First-principles data

Experimentally, TaB2 (P6/mmm) has a density of 12.54 g/cm³ (hexagonal, theoretical density from lattice) and a cohesive energy of 502.9 kcal/mol (derived from the formation enthalpy).
Task: estimate the r²SCAN result for AlB2-type TaB2 (P6/mmm).
Answer: density 12.30 g/cm³, E_compound − E_competing phases 66 meV/atom, energy of cohesion 7.42 eV atom⁻¹ and density of states at the Fermi level 0.32 per eV per atom

Task: estimate the r2SCAN+U+rVV10 result for the (112̄1) surface of I₂₄Mn₁₃Si₂ (P3̄).
Answer: specific surface energy 0.25 J/m²

Task: estimate the r²SCAN result for the (111) surface of Al₂MgRu (Fm3̄m).
Answer: electron work function 3.45 eV

Task: estimate the r2SCAN+rVV10 result for S₁₅Sc₁₄Se₆ (P2₁/m).
Answer: atomic volume 21.8 A^3/atom